Simulation summary

Within SevenNet-0 (machine-learned potential), neutral interstitial oxygen (O_i) in Ga4P3As (space group Cc, #9) (32-atom supercell, referenced to the pure elements) is found to have a defect formation enthalpy ΔH_f of -1.00 eV.
The (100) surface of Ba3Pb5 (space group Cmcm) (11.1 Å film) was studied in DFT (PBEsol), where its N(E) within ~0.2 eV of E_F equals 0.649 states/eV per atom.
Mg5La6Ag (space group Cmmm, #65) was studied in PET-OMAD-S (machine-learned potential) (remark: doubtful: it relaxed to a cell whose proportions differ from the given one's by over 8%), where its lowest zone-center optical phonon frequency (negative if imaginary) equals -38.82 cm^-1.
A neutral Fe vacancy in FeGa4 (space group Im-3m) (25-atom cell) was studied in DFT (PBEsol), where its N(E) within ~0.4 eV of E_F equals 0.538 states/eV per atom, its spin polarization ratio near the Fermi energy equals -1.64 %, its net spin magnetic moment per cell equals 1.374 μ_B and its largest on-site spin moment equals 0.597 μ_B.